DFT results

SevenNet-0 (machine-learned potential) gives Hf2SiGeO8 (P2/m, monoclinic) a G_VRH of 114.3 GPa, a modulus of elasticity (Hill average) of 293.7 GPa, a VRH Poisson's ratio of 0.284, a vL (polycrystal) of 7.092 km/s, a polycrystalline shear wave velocity of 3.893 km/s and a Debye temperature from elastic constants of 585.6 K. PET-OMat-S (machine-learned potential) predicts that Mg3Hg3As2P (P-6, hexagonal) has a G_VRH of 8.62 GPa, a modulus of elasticity (Hill average) of 24.47 GPa, an elastic tensor component C11 of 70.37 GPa, an elastic tensor component C12 of 53.24 GPa, an elastic tensor component C13 of 35.82 GPa and an elastic tensor component C33 of 69.18 GPa. PET-OMAD-S (machine-learned potential) predicts that AgIn2Sn2 (I4/mmm, tetragonal) has a G_VRH of 10.25 GPa, a modulus of elasticity (Hill average) of 28.82 GPa, an elastic tensor component C11 of 67.89 GPa, an elastic tensor component C12 of 42.64 GPa, an elastic tensor component C13 of 45.48 GPa and an elastic tensor component C33 of 57.00 GPa. SevenNet-l3i5 (machine-learned potential) gives Yb3SnO (Pm-3m, cubic) (same cell size and shape as Sr3SnO) a G_VRH of 16.86 GPa, a modulus of elasticity (Hill average) of 35.94 GPa, an elastic tensor component C11 of 25.38 GPa, an elastic tensor component C12 of 8.01 GPa and an elastic tensor component C44 of 26.23 GPa. LDA predicts that InAl2As3 (P3m1, trigonal) has a G_VRH of 35.68 GPa, a modulus of elasticity (Hill average) of 91.39 GPa, an elastic tensor component C11 of 123.6 GPa, an elastic tensor component C12 of 45.43 GPa and an elastic tensor component C13 of 38.17 GPa. PET-OMat-S (machine-learned potential) gives LuNiFeO4 (R3m, rhombohedral) a G_VRH of 53.78 GPa, a modulus of elasticity (Hill average) of 144.2 GPa, an elastic tensor component C11 of 223.5 GPa, an elastic tensor component C12 of 138.6 GPa, an elastic tensor component C13 of 108.1 GPa and an elastic tensor component C33 of 207.2 GPa. MEAM (force field) gives hexagonal close-packed iridium a G_VRH of 222.1 GPa, a modulus of elasticity (Hill average) of 555.4 GPa and a structural energy difference ΔE relative to the fcc phase of 39.87 meV atom⁻¹. When Ir (Fm-3m) is measured, the shear modulus is 220 GPa (298 K) and the Young's modulus is 524 GPa (annealed). PBE+D3 predicts that B4P3N (P-43m, cubic) has a G_VRH of 186.2 GPa, a modulus of elasticity (Hill average) of 421.5 GPa, an elastic tensor component C11 of 396.2 GPa, an elastic tensor component C12 of 87.90 GPa and an elastic tensor component C44 of 211.3 GPa. SevenNet-l3i5 (machine-learned potential) gives Cs4F2ICl (P4/mnc, tetragonal) a G_VRH of 3.36 GPa, a modulus of elasticity (Hill average) of 9.17 GPa, an ω_max(Γ) of the simulation cell of 194.8 cm⁻¹, an E − E(P4/m ordering) of 12.68 meV atom⁻¹ and a VRH Poisson's ratio of 0.363. PET-OMAD-S (machine-learned potential) predicts that PbZnTe2 (R-3m) has a G_VRH of 17.81 GPa, a modulus of elasticity (Hill average) of 47.70 GPa, an elastic tensor component C11 of 67.35 GPa, an elastic tensor component C12 of 38.55 GPa, an elastic tensor component C13 of 38.34 GPa and an elastic tensor component C33 of 81.06 GPa. PET-MAD-S 1.6 (machine-learned potential) predicts that Pb5STe4 (I4/mmm, tetragonal) has a G_VRH of 20.24 GPa, a modulus of elasticity (Hill average) of 51.89 GPa, an elastic tensor component C11 of 66.52 GPa, an elastic tensor component C12 of 44.75 GPa, an elastic tensor component C13 of 7.41 GPa and an elastic tensor component C33 of 104.4 GPa. MACE-MPA-0 (machine-learned potential) predicts that VNb2WC4 (Pmm2, orthorhombic) has a G_VRH of 117.0 GPa and a modulus of elasticity (Hill average) of 314.7 GPa.